crystal; symmetry; system; method; volume [Å³ per atom]
Zr3VCN3; Amm2; -; MACE-MPA-0 (machine-learned potential); 11.6
monoclinic Pb6SSe5; C2/m; P = 1 GPa; SevenNet-l3i5 (machine-learned potential); 29.0